Calculated properties

MgZnO2 (space group P3m1, No. 156), superlattice period 1 + 1 by DFT-PBEsol → bulk modulus 131 GPa
ZrSnGe2O8 (space group Cmmm, No. 65), superlattice period 1 + 1 by rigid-ion Morse (force field) → bulk modulus 260 GPa
ZrTiCo4 (space group F-43m, No. 216) by DFT-r2SCAN → bulk modulus 215 GPa
La2MgPb (space group Fm-3m, No. 225) by DFT-PBEsol → bulk modulus 48 GPa